When iodoethane adsorbed on model SiOCH: methylated a-SiO₂, 2.8 Si-CH₃ nm⁻², 1.4 OH nm⁻² (supercell area 1.45 nm², p_gas = 10 Pa) is calculated with transition-state theory on r2SCAN+rVV10 (remark: not checked against measurements; one patch of a glass that a learned potential made; the slab may have a lower form), the log10 θ_eq of the intact molecule at 250 °C, neglecting reactions is -8.1.

When tetrakis(tert-butoxo)hafnium adsorbed on a full inhibitor layer of butanethiol (bound by BuSH → C4H9S* + ½ H2; 5.7 per nm²), less one molecule per cell, on bare Ru(0001) (1.57 nm² cell, gas at 10 Pa) is calculated with transition-state theory on rev-vdW-DF2//r2SCAN+rVV10 (remark: not checked against measurements; with estimated vibrations), the log10 θ_eq of the intact molecule at 250 °C, neglecting reactions is -11.0.

When Mo(CO)6 adsorbed on a full inhibitor layer of butanoic acid (bound by nPrCOOH + OH* → C4H7O2* + H2O; 4.5 per nm²), less one molecule per cell, on a-Al₂O₃ slab with 7.2 surface OH per nm² (supercell area 1.11 nm², p_gas = 10 Pa) is calculated with transition-state theory on r2SCAN+rVV10 (remark: not checked against measurements; one patch of a glass that a learned potential made; the reference layer relaxed to a lower form; the slab has a lower form; with estimated vibrations), the log10 θ_eq of the intact molecule at 250 °C, neglecting reactions is -4.7.

We ran transition-state theory on optB88-vdW//r2SCAN+rVV10 on tetrakis(dimethylamido)hafnium adsorbed on a full inhibitor layer of acetic acid (bound by AcOH → C2H3O2* + ½ H2; 7.4 per nm²) on bare W(110) surface (supercell area 1.48 nm², p_gas = 10 Pa) (remark: not checked against measurements; with estimated vibrations) and found that its log10 θ_eq of the intact molecule at 250 °C, neglecting reactions is -8.7.

We ran transition-state theory on rev-vdW-DF2//r2SCAN+rVV10 on acetylacetone (enol) adsorbed on amorphous Si₃N₄, surface groups: 4.3 NH₂/nm² + 4.3 NH/nm² (supercell area 1.16 nm², p_gas = 10 Pa) (remark: not checked against measurements; one patch of a glass that a learned potential made; the slab has a lower form) and found that its log10 θ_eq of the intact molecule at 250 °C, neglecting reactions is -7.7.